| compound | symmetry | case | theory | remark | result | lab value |
|---|---|---|---|---|---|---|
| SrZrPd2(110) surface | P4/mmm | 9.6-Å-thick slab | LDA | - | calculated VBM–CBM gap 0.0 eV | - |
| Ir3Co2 | R-3m | - | PBEsol+DMFT | - | largest screened d-shell local moment in the paramagnetic phase 0.713 Bohr magnetons; instantaneous d-shell moment (maximum over sites) 1.618 Bohr magnetons; QP mass enhancement 1.737 | - |
| YScCu(101) surface | P4/nmm | 11.1-Å-thick slab | HSE06 | - | density of electronic states g(E) within roughly 0.2 eV on either side of the Fermi level 0.782 states/eV per atom | - |
| VSe2 | Cmcm | - | rVV10 | - | cell volume per atom 21 Å³ per atom | - |
| Mg3ZnCd2Se3Te3 | Cm | - | PBEsol | - | longitudinal sound speed in the polycrystalline material 3.739 km s⁻¹; transverse elastic wave velocity in the polycrystal 1.816 km s⁻¹; Debye temperature from elastic constants 197.3 K | - |
| zincblende BeO(110) surface | - | 8.1-Å-thick slab | HISS | - | E_vac − E_CBM 0.9 eV | BeO (P63mc): electron affinity = 1.5 eV |
| CoNi4Cu3 | P2/m | neutral vacancy on the Cu sublattice (next to 2 Co, 3 Cu and 7 Ni), 32 atoms per supercell, pure elements as reference | SevenNet-l3i5 (machine-learned potential) | - | formation energy E_f 1.3 eV | - |
| Ni6Zn2N(111) surface | Fm-3m | 4.2-Å-thick slab | HSE06 | doubtful: it includes the strain energy of another functional's geometry | γ_surf 1.9 J/m^2 | - |
| NbCo | P63/mmc | neutral vacancy on the Nb sublattice (6-fold site), supercell of 36 atoms | PBEsol | - | density of electronic states g(E) within roughly 0.4 eV on either side of the Fermi level 1.200 states/eV per atom | - |
| TiCoAl | P63/mmc | (10-10) surface, 10.8 Å film | HSE06 | - | E_vac − E_F 3.4 eV | - |
| CsCl-type FeAl | - | Pt-for-Fe substitution, 25% Pt doping | r2SCAN-L | doubtful: the result may owe much to the strain of another method's geometry | density of electronic states g(E) within roughly 0.4 eV on either side of the Fermi level 0.948 states/eV per atom; spin polarisation of the electronic states near the Fermi level -43.06 %; net spin magnetization integrated over the cell 4.605 Bohr magnetons; maximum spin magnetic moment on a single atom 1.729 Bohr magnetons | - |
| MgZr6Sn | P-6m2 | Ta-for-Zr substitution (site 1 of 2), 1-in-18 replacement | N12 | - | density of electronic states g(E) within roughly 0.4 eV on either side of the Fermi level 0.916 states/eV per atom | - |
| TaW2Mo | - | (010)-oriented slab, thickness: approx. 11 Å, indexing: ordered cell, substitution: Ti for outermost Mo | PBEsol | - | density of electronic states g(E) within roughly 0.2 eV on either side of the Fermi level 0.779 states/eV per atom | - |
| Ni2Ge3O8 | C2/m | - | rigid-ion Morse (force field) | without LO-TO splitting | highest phonon wavenumber at q = 0 (without LO–TO splitting) 906 cm⁻¹ | - |
| LaIrSiN | P4/nmm | O-for-N substitution, 1-in-8 replacement | r2SCAN | - | density of electronic states g(E) within roughly 0.4 eV on either side of the Fermi level 0.291 states/eV per atom | - |
| YTlSeTe | P-6m2 | (11-20) surface, 6.3 Å film | PBEsol | - | calculated minimum vertical band gap 1.105 eV | - |
| Sc4Rh3Cu | P4/mmm | neutral N interstitial, 32 atoms per supercell, pure elements as reference | r2SCAN | doubtful | formation energy E_f -2.2 eV | - |
| Cu2SnS2Se(110) surface | Cmc21 | 11.6-Å-thick slab | r2SCAN+SOC | - | γ_surf 0.4 J/m^2 | - |
| Zr3TiNi4In2Sb2 | C2 | - | r2SCAN+rVV10 | doubtful: it includes the strain energy of another functional's geometry | alloy formation enthalpy from the I-42d parent compounds Ti2Ni2InSb and Zr2Ni2InSb 11.91 meV/atom | - |
| Ti4Nb3Pd | Pmmm | neutral Pd-on-Nb antisite (site 1 of 2), 32-atom cell, from the pure elements | r2SCAN | - | formation energy E_f -1.6 eV | - |
| NbRu3 | I4/mmm | (100) surface, 7.7 Å film | SOGGA | - | E_vac − E_F 4.4 eV | - |
| Mn2Fe2Co | R3m | (11-20) surface, 4.8 Å film | HISS | - | density of electronic states g(E) within roughly 0.2 eV on either side of the Fermi level 0.130 states/eV per atom; spin polarisation of the electronic states near the Fermi level 81.78 %; maximum spin magnetic moment on a single atom 4.043 Bohr magnetons | - |
| SrZnSi | P63/mmc | Ga substituting for Si, 1 in 8 | SOGGA | doubtful: it includes the strain energy of another functional's geometry | energy of substitution 0.5 eV | - |
| La3Y5S8 | R-3m | neutral H interstitial, 32 atoms per supercell, pure elements as reference | OFR2 | doubtful: it includes the strain energy of another functional's geometry | formation energy E_f -0.2 eV | - |